Crystal; Space group; System; Functional; Remark; Result
Cu5AlP; P4/mmm, no. 123; point defect H_i[0], 28-atom supercell, elemental reference states; HSE06; doubtful: it includes the strain energy of another functional's geometry; defect formation enthalpy ΔHf 0.40 eV
Sn2Zr3Se8(1 1 0) surface; C2/m, no. 12; 13.3 Å slab; HISS; -; EA 4.31 eV
RbLiTe; P4/nmm, no. 129; point defect Cs_Rb, on 1 of 16 sublattice sites; HISS; -; "calculated max. energy gap near EF 3.414 eV; calculated energy gap between occupied and unoccupied states 3.414 eV"
MgY2N; P63/mmc, no. 194; point defect Y_Mg[0], 32-atom supercell; r²SCAN+D3(BJ); -; DOS near EF (about ±0.4 eV) 0.834 states/eV per atom
Co4Pt5Cu(1 1 0) surface; P4/mmm, no. 123; 7.6 Å slab; r2SCAN; -; "avg. NN distance rNN 2.600 Å; film thickness (nucleus to nucleus) 5.747 Å; minimum distance between any two atoms 2.582 Å"
CdZn2SSe2; C222, no. 21; -; PBEsol; -; calculated band-gap energy 0.35 eV
CdNbVO6; Amm2; -; PET-OMAD-S+D3(BJ) (machine-learned potential); doubtful: the cell and its end members may not have kept one structure; CdV2O6–CdNb2O6 mixing energy (Amm2 endmembers as reference) 6.601 meV atom⁻¹
Nb6Ta4MoTi; Imm2, no. 44; -; PBEsol; -; cell volume per atom 17.2 Å^3/atom
SrNiGa3; I4mm, no. 107; -; LDA; -; DOS near EF (about ±0.4 eV) 0.497 states/eV per atom
YNi2Al3; P6/mmm, no. 191; point defect V_Y[0] (18-fold site), 36-atom supercell, elemental reference states; r²SCAN+SOC; -; defect formation enthalpy ΔHf 4.35 eV
AgCuGa2Se2Te2; C2, no. 5; point defect Sb_Te, on 1 of 10 sublattice sites; PBEsol; -; substitutional energy 0.95 eV
Rh4CuZnGa2; P4/mmm; neutral Rh-on-Zn antisite, 32-atom cell, from the pure elements; PET-OMat-S (machine-learned potential); -; defect formation enthalpy ΔHf 1.78 eV
CdInGaGeN4; I-4, no. 82; -; BLYP+D3; -; electron effective mass 0.06 m_e
Ta2W2S3Se5; Cm, no. 8; -; mTASK; -; DOS near EF (about ±0.4 eV) 0.294 states/eV per atom
ScInLa2Se6; Pm, no. 6; -; r2SCAN; doubtful; electron effective mass 0.37 m_e
ScAgSe2; P212121, no. 19; -; PBEsol; -; calculated minimum direct energy gap 0.555 eV
Cd5Hg3Se4Te4; Pm; As substituting for Te (site 1 of 4), 1 in 8; vdW-DF-C09; doubtful: it includes the strain energy of another functional's geometry; substitutional energy 1.20 eV
Pb4SnS3Se2; Cm; -; r2SCAN; -; calculated minimum direct energy gap 0.619 eV
LaAu4(0 0 1) surface; I4/mmm, no. 139; 7.2 Å slab; PBEsol; -; DOS near EF (about ±0.2 eV) 0.434 states/eV per atom
SrAuBi; P63mc, no. 186; -; HISS; -; calculated energy gap between occupied and unoccupied states 0.000 eV
Ga7PAs2Sb4; Imm2; neutral Sb-on-As antisite (site 1 of 2), 28-atom cell, from the pure elements; r2SCAN; -; defect formation enthalpy ΔHf 0.44 eV
ordered Sn0.0625Si0.9375; P3m1, no. 156; point defect Si_i[0], 64-atom simulation cell, Si-rich chemical potentials; MACE-MPA-0 (machine-learned potential); doubtful: a label or description may not fit the structure that was computed; defect formation enthalpy ΔHf 1.81 eV
SrNiSi2; -; (11-20)-cut slab, around 10 Å in thickness, indices relative to the ordered structure's axes, outermost Ni exchanged for Ir; PBEsol; -; work function Φ 3.47 eV
YSeF; P-6m2; As substituting for Se, 25% As; vdW-DF-cx; -; "calculated max. energy gap near EF 0.920 eV; calculated energy gap between occupied and unoccupied states 0.000 eV"